Computed values

Interstitial Na atom at a perfect basal ⟨a⟩ screw dislocation in ZnO in #186 (Burgers vector 1/3⟨11-20⟩, line along ⟨11-20⟩, core structure: shuffle set, in the middle of a six-membered ring, one defect per 12.9 Å of line) was studied in HSE06 on r2SCAN geometries (remark: the same calculation in r2SCAN missed its lab check in Si), where its binding energy to the dislocation (positive = attractive) at a Fermi level 0.03 eV above the VBM equals 0.31 eV and its binding energy to the dislocation (positive = attractive) at a Fermi level 2.46 eV above the VBM equals 0.31 eV. Within HSE06, a Hf atom (bonded to 5 O at 2.03 to 2.23 Å and 1 Si at 3.13 Å; 1.9 Å from the defect's centre; 0.4 Å into the amorphous SiO2 from the SiO2/HfO2 interface nearest the channel's upper face) at an O vacancy (charge 0; 2.2 Å into the amorphous SiO2 from the SiO2/HfO2 interface nearest the channel's upper face) in a stack of HfO2/SiO2 gate stack on Si(110) (remark: one small model of the interface) is found to have an IAO partial charge on Hf in the ground state of 1.61 e. Within r2SCAN+rVV10, the reaction In-O + H2S → In-SH + H-O of one molecule with one In-O bond in a-InGaZnO4 (at one 2.19 Å bond picked as typical, with the attacked In bonded to 6 O, and the leaving O to 4 In at angles of 108°, 112° and 139° to the bond, with the molecule beside it, before it reacts) (remark: a learned potential made the glass; other bonds change too) is found to have a leaving-group distance d(In–O_lg) at the attacked In of 2.32 Å, an In–S distance (attacked atom to the molecule's S) of 2.68 Å, an interatomic distance between the reacting molecule's S and the migrating H of 1.38 Å and an interatomic distance between the departing O and the migrating H of 4.04 Å. Substitutional hafnium on the magnesium site (Hf_Mg) in MgO (charge +1, spin 1/2, about D4h symmetry, nucleus: Hf with 6 O at 2.08 to 2.17 Å, part of the defect and with the most spin) was studied in HSE06, where its N↑ − N↓ in the atom's Voronoi cell equals 0.643 electrons, its net s-electron spin within the atom's projector augmented-wave sphere equals 0.003 electrons, its N_p↑ − N_p↓ in the atom's PAW sphere equals 0.004 electrons and its integrated d spin density inside the atomic PAW sphere equals 0.613 electrons. A pair made of substitutional boron on the gallium site and substitutional boron on the gallium site (B_Ga–B_Ga) in GaN (charge +1, C1 symmetry, atom: the defect's B with the shorter distance to its nearest N, with 3 N as neighbours) was studied in r2SCAN (remark: further local modes may be missing), where its highest local vibrational mode (LVM) frequency with only this atom allowed to move equals 818 cm^-1, its single-atom vibrational frequency along the axis of intermediate stiffness with all other atoms frozen equals 806 cm^-1 and its Einstein wavenumber along the softest principal axis (all other atoms fixed) equals 647 cm^-1. Within G0W0@ωB97X-D3(BJ)//ωB97X-D3(BJ), gaseous TeMe(OSiMe3) (name: methyl(trimethylsiloxo)tellurium) (remark: not checked against measurements) is found to have an ionisation energy of occupied level 2, counted from the highest, degenerate levels grouped of 10.1 eV, an ionisation energy of occupied level 3, counted from the highest, degenerate levels grouped of 10.6 eV, an ionisation energy of occupied level 4, counted from the highest, degenerate levels grouped of 11.0 eV, an ionisation energy of occupied level 5, counted from the highest, degenerate levels grouped of 12.5 eV, an ionisation energy of occupied level 6, counted from the highest, degenerate levels grouped of 13.0 eV and an ionisation energy of occupied level 7, counted from the highest, degenerate levels grouped of 13.5 eV. Within r2SCAN+rVV10//rev-vdW-DF2, the reaction Ru(C6H6)(chd)* → Ru(cyclo[CCHCHCHCHCH])(chd)* + H* on Al-terminated RuAl(100) precovered with 1.9 CH3CH(CH2)CH3 per nm² (1.61 nm² cell, chd: 1,3-cyclohexadiene) (remark: the same calculation in rev-vdW-DF2 missed its lab check on clean surfaces' barriers; the barrier may be too low, as DFT didn't follow the whole path; it binds differently on the clean surface) is found to have an E_TS(covered) − E_TS(clean), both relative to the gas phase of -0.30 eV. Within HSE06, interstitial Cl in ZrSiO4 in I41/amd (in the lowest form on its migration path) (remark: a rival form or path lies close; not checked against measurements) is found to have a relaxation volume of the defect with charge +1, electron chemical potential at the VBM of 11.8 Å^3 and a trace of the relaxation volume tensor for q = +1, E_F at the CBM of 16.2 Å^3. Within r2SCAN ΔSCF, a Ga atom (with a share of the trapped electrons; neighbours O at 1.83, 1.84 and 1.92 Å; nearest metal In at 2.54 Å; 3.7 Å from the defect) at interstitial H (charge -1; as a hydroxyl; nearest metals Ga at 2.4 Å, Ga at 2.4 Å, Ga at 2.5 Å, In at 2.6 Å and Ga at 3.1 Å) in amorphous InGaO_x (In/Ga = 1/2) (remark: not checked against measurements; a learned potential made the glass; metals trap two of the electrons, and in HSE06 such forms are almost never as stable as charge +1; includes a lasting rearrangement of the glass; without the cell's charged background, about 0.2 eV higher per unit of positive charge) is found to have a gallium 2p core-level binding energy minus its mean value in the film without defects of -0.62 eV. the reaction HfBr3* → HfBr2* + Br* on Si-terminated HfSi(210) (axes b < c < a) was studied in harmonic transition-state theory on RPBE//rev-vdW-DF2 (remark: the saddle has no imaginary mode on a rigid slab), where its log10(k_1/s⁻¹), forward step, T = 200 °C equals 5.5, its log10(k_1/s⁻¹), forward step, T = 300 °C equals 6.7, its log10(k_1/s⁻¹), forward step, T = 400 °C equals 7.6 and its log10 of the reverse rate constant in s⁻¹ at 300 °C, per site at unit coverages equals 9.9. Within ωB97M-V/SMD//B3LYP-D4, the aqueous cleavage of the Nb-O bond of NbO(OH)2-ONbO(OH)2 (a cluster model of Nb2O5) by OH⁻ (3 further explicit waters, etchant at 1 mol/L, hydrolysis) (remark: this method missed its lab check; rough, as its top isn't a saddle; the metal has fewer neighbors than in many solids, so may react far more easily than its film; the metal may hold too few waters; ωB97M-V's barriers on metals are below measured ones; forms with a further bridge, which can be much lower, were left out) is found to have a gas-phase electronic energy term in the Gibbs free energy barrier ΔG‡ at 25 °C of 46.1 kJ mol⁻¹, a solvation contribution to the Gibbs free energy of activation (implicit solvent, 25 °C) of -10.0 kJ mol⁻¹, a ΔZPVE term in ΔG‡ (25 °C) of -7.8 kJ mol⁻¹, a thermal enthalpy part of the Gibbs energy barrier at 25 °C of 2.2 kJ mol⁻¹ and an entropic contribution (−TΔS‡) to the Gibbs free energy of activation at 25 °C of -5.6 kJ mol⁻¹. Within rev-vdW-DF2, the dissociation of adsorbed Co(CO)3(NO) into adsorbed Co(CO)2(NO) and CO on mixed Co/Si-terminated CoSi(100) precovered with 20.5 cobalt atoms per nm² (cell cross-section 1.17 nm^2) (remark: this method missed its lab check on clean surfaces' barriers) is found to have a transition-state energy relative to the gas-phase reactant of -3.67 eV. Carbon in an interstitial position (C_i) in Bi3SbTe6 in #166 (ordered alloy) was studied in r2SCAN+rVV10 with HSE06 band edges (remark: a lower state may be missing; a charge may not be stable; a further charge may be stable; this method missed its lab check), where its maximum stable charge state equals 4 e. NaCl-type Al0.67Sc0.33N with 4.17% Zn and 4.17% Hf substitution on the cation sublattice (no applied stress, one SQS realization with cell contents Al28Sc16Hf2Zn2N48) was studied in r2SCAN+rVV10 (remark: not checked against measurements), where its unit-cell edge length a equals 4.249 Å. the homogeneous gas reaction in which InHCl2 and SiH4 swap ligands to yield InH2Cl and SiH3Cl was studied in r2SCAN-D4//ωB97X-D3(BJ) (remark: not checked against measurements), where its singlet TS enthalpy relative to isolated reactants (T = 298 K) equals 67.8 kJ mol⁻¹. a wurtzite-phase Al0.67Sc0.33N(0001) layer between two molybdenum (110) contacts held at the same potential (8 cation planes thick, ordered alloy with zigzag chains of the rarer cation, bcc Mo strained to fit the film, abrupt single-domain model, with Pt in place of the metal of the electrode's first plane at its top interface, polarized toward the top interface) was studied in r2SCAN+rVV10 (remark: not checked against measurements; an electrode reconstructed), where its top-interface electron Schottky barrier shift with respect to the unmodified interface equals 0.18 eV.